Calculated properties

At the r²SCAN+U+rVV10 level, CrK2RbCl6 (P2_1/c, no. 14) shows a formation energy of -1.93 eV per atom.